Calculated properties

Crystal, Symmetry, Case, Theory, Result
Zn3BeTe4 (001), I-42m, a half layer of Zn termination above 2 Te, r2SCAN+rVV10, outward relaxation of surface Zn atoms relative to the slab center -1.30 angstrom
ScSiSe3 (0001), R-3, 3 Se termination above Si, r2SCAN+rVV10, outward relaxation of surface Se atoms relative to the slab center 0.01 angstrom